{"formula": "ScIn₂", "sg": "Cmmm", "xc": "r²SCAN", "states at the Fermi level [per eV per atom]": 0.45}
{"formula": "Hf₂MnZn", "sg": "P4/mmm", "xc": "r²SCAN", "interband ε2 (0.5 eV)": 63, "interband ε2 (0.75 eV)": 42, "interband ε2 (1 eV)": 25, "interband ε2 (1.25 eV)": 23, "interband ε2 (1.5 eV)": 22, "interband ε2 (2 eV)": 19}
{"formula": "FrAmSe₂", "sg": "R3̄m", "xc": "HSE", "calculated least direct gap [eV]": 1.54}
{"formula": "RbGd₂Ag₃Te₅", "sg": "Cmcm", "xc": "r2SCAN+rVV10", "net magnetic moment [μB per atom]": 0.0}
{"formula": "Ba₂Ag₃InGa₄", "sg": "P4̄m2", "xc": "r²SCAN", "quadrupole coupling size (In) [MHz]": 98.3, "highest NQR line (In) [MHz]": 16.4}
{"formula": "NaBiZnCl₆", "sg": "P3̄1c", "xc": "r2SCAN+rVV10", "mean Bader basin volume (Na) [Å³]": 9.4, "mean Bader basin volume (Bi) [Å³]": 20.3, "mean Bader basin volume (Zn) [Å³]": 10.3, "mean Bader basin volume (Cl) [Å³]": 31.0}
{"formula": "Y₂WO₃(SeO₃)₃", "sg": "P1̄", "xc": "r²SCAN", "formation energy [eV per atom]": -2.1}
{"formula": "ordered In₀.₅Al₀.₅Se", "sg": "C2/c", "xc": "r2SCAN+rVV10", "energy above hull [meV/atom]": 43, "cohesive energy [eV/atom]": 3.74, "density [g/cm³]": 4.76}
{"formula": "TaNb₂Ga", "sg": "P4/mmm", "xc": "r²SCAN", "plasma frequency [eV]": 3.61, "rms Fermi velocity [×10⁵ m/s]": 4.60, "resistivity times mean free path [×10⁻¹⁶ Ω m²]": 18.4, "lowest plasma frequency [eV]": 3.48, "highest plasma frequency [eV]": 3.87, "resistivity times mean free path along best axis [×10⁻¹⁶ Ω m²]": 16.3}
{"formula": "ScNi2", "sg": "Fd-3m", "xc": "r²SCAN", "colour CIELAB (L*)": 83, "colour CIELAB (a*)": 3, "colour CIELAB (b*)": 5, "colour CIELAB (C*)": 6}
{"formula": "Ag₃AuZn", "sg": "C2/m", "xc": "r²SCAN", "states at Fermi level with spin-orbit coupling [per eV per atom]": 0.26}
{"formula": "GeIrS₃", "sg": "P2₁/m", "xc": "r2SCAN+rVV10", "elastic constant (C11) [GPa]": 158, "elastic constant (C12) [GPa]": 43.5, "elastic constant (C13) [GPa]": 15.9, "elastic constant (C22) [GPa]": 174, "elastic constant (C23) [GPa]": 19.5, "elastic constant (C33) [GPa]": 50.5}